Computed values

- HfTi₂N (space group Cmmm, No. 65): DFT (r2SCAN) (remark: without LO-TO splitting) highest phonon wavenumber at q = 0 (without LO–TO splitting) 644 1/cm